Computed values

formula; space group; functional; remark; HfZrTiS6–HfZrTiTe6 mixing energy (P312 endmembers as reference) [meV atom⁻¹]
triclinic TiZrHfTeS5; P1; HSEsol+SOC; doubtful: it includes the strain energy of another functional's geometry; 8.136